Simulation summary

[PBE] TmN (Fm-3m): a = 4.826 Å, density = 10.81 g cm⁻³, mean nearest-neighbour (NN) spacing = 2.413 Å [observed: a = 4.81 Å (NaCl type), density 10.84 g/cm³ (cubic, theoretical density)]
[PBEsol] MoW2O9 (P-3m1), -0.8% uniaxial strain along [0001]: a = 5.394 Å, lattice constant c = 6.532 Å, density = 6.132 g cm⁻³, mean nearest-neighbour (NN) spacing = 1.897 Å, minimum distance from W to its nearest neighbors = 1.903 Å, first-shell W bond distance (max.) = 1.903 Å
[PBE] NiPdSi2 (Pmn2_1): a = 3.408 Å, lattice parameter b = 5.435 Å, lattice constant c = 5.921 Å, density = 6.701 g cm⁻³, mean nearest-neighbour (NN) spacing = 2.357 Å, minimum distance from Ni to its nearest neighbors = 2.358 Å
[PBE] Hg (P6/mmm) (remark: doubtful): a = 5.535 Å, lattice constant c = 3.253 Å, mean nearest-neighbour (NN) spacing = 3.215 Å, shortest distance between mercury and a neighbouring atom = 3.196 Å